When the reaction SiH(CH3)3* → SiH(CH3)2* + CH3* on Ru(0001) precovered with 3.1 Me-amd per nm² (1.59 nm² cell, Me-amd: N,N'-dimethylacetamidinate) is calculated with harmonic transition-state theory on rev-vdW-DF2 (remark: this method missed its lab check on clean surfaces' barriers; the barrier may be too high, as the path starts above the reactants' lowest state; the barrier may be too low, as DFT didn't follow the whole path; may be too fast, as any rise to the separated fragments isn't counted), the log10 k_f(200 °C) in s⁻¹ is -12.6, the log10 k_f(300 °C) in s⁻¹ is -8.3, the log10 k_f(400 °C) in s⁻¹ is -5.2 and the log10 of the probability of reaction per impinging gas molecule at 300 °C, provided the layer does not block it is -21.0.

When the reaction SiCl4* → SiCl3* + Cl* on Ni/Si-terminated NiSi(111) precovered with 1.3 iPr-amd per nm² (1.54 nm² cell, iPr-amd: N,N'-diisopropylacetamidinate) is calculated with harmonic transition-state theory on rev-vdW-DF2 (remark: this method missed its lab check on clean surfaces' barriers; DFT didn't follow the whole path; may be too fast, as any rise to the separated fragments isn't counted), the log10 k_f(200 °C) in s⁻¹ is 6.5, the log10 k_f(300 °C) in s⁻¹ is 7.4, the log10 k_f(400 °C) in s⁻¹ is 8.1 and the log10 of the probability of reaction per impinging gas molecule at 300 °C, provided the layer does not block it is -4.5.